First-principles data

r2SCAN gives BaGa₂Ge₂O₈ in C2/c, monoclinic a mean Bader basin volume (Ba) of 26.0 Å³, a mean Bader basin volume (Ga) of 9.2 Å³, a mean Bader basin volume (Ge) of 8.2 Å³ and a mean Bader basin volume (O) of 18.0 Å³.
r2SCAN+rVV10 gives Hf₃Te₄ in C2/m, monoclinic a mean Bader basin volume (Hf) of 16.1 Å³ and a mean Bader basin volume (Te) of 33.9 Å³.
r2SCAN gives Pd₂Cu₃Zn in C2/m, monoclinic a mean Bader basin volume (Pd) of 15.8 Å³, a mean Bader basin volume (Cu) of 11.6 Å³ and a mean Bader basin volume (Zn) of 11.2 Å³.
r2SCAN predicts that Mg₂CrRh₉ in P4/mmm, tetragonal has a mean Bader basin volume (Mg) of 4.9 Å³, a mean Bader basin volume (Cr) of 9.5 Å³ and a mean Bader basin volume (Rh) of 16.5 Å³.
r2SCAN gives Zr₃RhSe in Cmcm, orthorhombic a mean Bader basin volume (Zr) of 17.2 Å³, a mean Bader basin volume (Rh) of 28.1 Å³ and a mean Bader basin volume (Se) of 24.7 Å³.
r2SCAN+rVV10 gives FrSeO₂Cl in P2₁/m, monoclinic a mean Bader basin volume (Fr) of 40.5 Å³, a mean Bader basin volume (Se) of 17.3 Å³, a mean Bader basin volume (Cl) of 32.0 Å³ and a mean Bader basin volume (O) of 18.9 Å³.
r2SCAN gives FrY3F10 in Fm-3m a mean Bader basin volume (Fr) of 30.9 Å³, a mean Bader basin volume (Y) of 11.9 Å³ and a mean Bader basin volume (F) of 13.4 Å³.
r2SCAN+rVV10 predicts that C₁₂H₁₈ in P1̄, triclinic has a mean Bader basin volume (C) of 9.4 Å³ and a mean Bader basin volume (H) of 6.3 Å³.
r2SCAN gives CaPd₃Sn₂ in Pnma, orthorhombic a mean Bader basin volume (Ca) of 13.4 Å³, a mean Bader basin volume (Pd) of 20.8 Å³ and a mean Bader basin volume (Sn) of 20.7 Å³.
r2SCAN+U predicts that CuGaCrO₄ in P4₁22, tetragonal has a mean Bader basin volume (Cu) of 10.8 Å³, a mean Bader basin volume (Ga) of 6.9 Å³, a mean Bader basin volume (Cr) of 7.5 Å³ and a mean Bader basin volume (O) of 11.5 Å³.
r2SCAN gives ThHf₂N₄ in Cmcm, orthorhombic a mean Bader basin volume (Th) of 17.3 Å³, a mean Bader basin volume (Hf) of 10.6 Å³ and a mean Bader basin volume (N) of 13.6 Å³.
r2SCAN+rVV10 gives Cu₂CdSiTe₂Se₂ in Fmm2, orthorhombic a mean Bader basin volume (Cu) of 16.0 Å³, a mean Bader basin volume (Cd) of 22.4 Å³, a mean Bader basin volume (Si) of 13.1 Å³, a mean Bader basin volume (Te) of 35.4 Å³ and a mean Bader basin volume (Se) of 29.8 Å³.
r2SCAN gives Nb₂V₂W in Cmcm, orthorhombic a mean Bader basin volume (Nb) of 16.0 Å³, a mean Bader basin volume (V) of 13.1 Å³ and a mean Bader basin volume (W) of 20.5 Å³.
r2SCAN gives Ca₃Pd₄Ga₇ in C2/m, monoclinic a mean Bader basin volume (Ca) of 13.4 Å³, a mean Bader basin volume (Pd) of 23.1 Å³ and a mean Bader basin volume (Ga) of 18.1 Å³.
r2SCAN gives TiCu₃Au₄ in Pmma, orthorhombic a mean Bader basin volume (Ti) of 9.6 Å³, a mean Bader basin volume (Cu) of 11.5 Å³ and a mean Bader basin volume (Au) of 19.1 Å³.
r2SCAN predicts that Ti₈PtCu₃ in P4/mmm, tetragonal has a mean Bader basin volume (Ti) of 12.9 Å³, a mean Bader basin volume (Pt) of 22.0 Å³ and a mean Bader basin volume (Cu) of 18.1 Å³.
r2SCAN predicts that TiPt in P21/m has a mean Bader basin volume (Ti) of 9.7 Å³ and a mean Bader basin volume (Pt) of 21.4 Å³.
r2SCAN gives LaY₂ScO in P4/mmm, tetragonal a mean Bader basin volume (La) of 31.1 Å³, a mean Bader basin volume (Y) of 25.0 Å³, a mean Bader basin volume (Sc) of 28.2 Å³ and a mean Bader basin volume (O) of 13.4 Å³.
r2SCAN+rVV10 gives CuAlBr₃Cl in P1, triclinic a mean Bader basin volume (Cu) of 15.5 Å³, a mean Bader basin volume (Al) of 5.2 Å³, a mean Bader basin volume (Br) of 36.1 Å³ and a mean Bader basin volume (Cl) of 31.4 Å³.
r2SCAN gives In in Cmcm, orthorhombic a mean Bader basin volume (In) of 26.7 Å³.
r2SCAN+U predicts that Fe₃Al₂Si₃O₁₂ in Cc, monoclinic has a mean Bader basin volume (Fe) of 9.6 Å³, a mean Bader basin volume (Al) of 3.1 Å³, a mean Bader basin volume (Si) of 2.8 Å³ and a mean Bader basin volume (O) of 12.4 Å³.
r2SCAN gives Rb2NaNbOF5 in I4mm a mean Bader basin volume (Rb) of 24.3 Å³, a mean Bader basin volume (Na) of 7.9 Å³, a mean Bader basin volume (Nb) of 10.7 Å³, a mean Bader basin volume (O) of 16.7 Å³ and a mean Bader basin volume (F) of 15.4 Å³.
r2SCAN+rVV10 predicts that ordered WSe₀.₅S₁.₅ in P6̄m2, hexagonal has a mean Bader basin volume (W) of 13.1 Å³, a mean Bader basin volume (Se) of 22.8 Å³ and a mean Bader basin volume (S) of 21.2 Å³.
r2SCAN predicts that Zr₅MoZn₄ in P4/mmm, tetragonal has a mean Bader basin volume (Zr) of 16.5 Å³, a mean Bader basin volume (Mo) of 22.6 Å³ and a mean Bader basin volume (Zn) of 20.0 Å³.
r2SCAN predicts that CaAu₇Zn₅ in Imm2, orthorhombic has a mean Bader basin volume (Ca) of 13.0 Å³, a mean Bader basin volume (Au) of 21.3 Å³ and a mean Bader basin volume (Zn) of 12.0 Å³.
r2SCAN gives Ca2MnIr3 in R-3m a mean Bader basin volume (Ca) of 12.3 Å³, a mean Bader basin volume (Mn) of 12.8 Å³ and a mean Bader basin volume (Ir) of 23.2 Å³.
r2SCAN predicts that Ti3RhC2 in P63/mmc has a mean Bader basin volume (Ti) of 8.5 Å³, a mean Bader basin volume (Rh) of 20.7 Å³ and a mean Bader basin volume (C) of 12.5 Å³.
r2SCAN predicts that Y2Cr4Zn3C3 in C2/c has a mean Bader basin volume (Y) of 14.2 Å³, a mean Bader basin volume (Cr) of 11.0 Å³, a mean Bader basin volume (Zn) of 18.7 Å³ and a mean Bader basin volume (C) of 11.8 Å³.
r2SCAN+rVV10 predicts that RaAtBr in Pnma has a mean Bader basin volume (Ra) of 31.9 Å³, a mean Bader basin volume (At) of 53.5 Å³ and a mean Bader basin volume (Br) of 37.2 Å³.
r2SCAN gives CaZnF₄ in P2₁/c, monoclinic a mean Bader basin volume (Ca) of 11.5 Å³, a mean Bader basin volume (Zn) of 8.9 Å³ and a mean Bader basin volume (F) of 13.5 Å³.
r2SCAN+rVV10 gives C12H21BrO3 in P-1 a mean Bader basin volume (C) of 7.7 Å³, a mean Bader basin volume (H) of 6.4 Å³, a mean Bader basin volume (O) of 15.2 Å³ and a mean Bader basin volume (Br) of 34.7 Å³.
r2SCAN predicts that Fe5Co2 in P-1 has a mean Bader basin volume (Fe) of 11.3 Å³ and a mean Bader basin volume (Co) of 11.7 Å³.